Ca6CuPb2P (No. 14) | GGA-PBE | formation energy from the elements -0.55 eV atom⁻¹
Na2ZnSiTe4 (No. 7) | HSEsol | formation energy from the elements -0.58 eV atom⁻¹
CdCl2-type nickel(II) iodide | r2SCAN+rVV10 | formation energy from the elements -0.34 eV atom⁻¹ [expt.: formation enthalpy = -23 kcal/mol, or -0.332 eV/atom (CdCl2 type, 298 K)]
ilmenite-type TiSnO3 (No. 148) | r2SCAN+rVV10 | formation energy from the elements -2.59 eV atom⁻¹
C40 niobium disilicide | r²SCAN | formation energy from the elements -0.53 eV atom⁻¹ [expt.: formation enthalpy = -138 kJ/mol (298 K)]
Cs2MnFeCl6 (C2/m) | r2SCAN+rVV10 | formation energy from the elements -1.87 eV atom⁻¹
Ba2CdTl3 (No. 156) | r²SCAN | formation energy from the elements -0.47 eV atom⁻¹
LaMn2Si2 (I4/mmm) | GGA-PBE | formation energy from the elements -0.53 eV atom⁻¹
LiCaBi (Pnma) | GGA-PBE | formation energy from the elements -0.82 eV atom⁻¹
Cs7PTe2 (P63/mmc) | GGA-PBE | formation energy from the elements -0.67 eV atom⁻¹
LiAg3Bi2O6 (No. 182) | r²SCAN | formation energy from the elements -0.88 eV atom⁻¹
AgMn2FeS4 (I-42m) | r²SCAN | formation energy from the elements -0.79 eV atom⁻¹
RbFeF3 (No. 123) | r2SCAN+rVV10 | formation energy from the elements -2.71 eV atom⁻¹
LaCoZn2 (No. 63) | GGA-PBE | formation energy from the elements -0.26 eV atom⁻¹
PaPtP (No. 187) | r²SCAN | formation energy from the elements -1.26 eV atom⁻¹
La2Mn2O3Se2 (No. 139) | r2SCAN+rVV10 | formation energy from the elements -2.58 eV atom⁻¹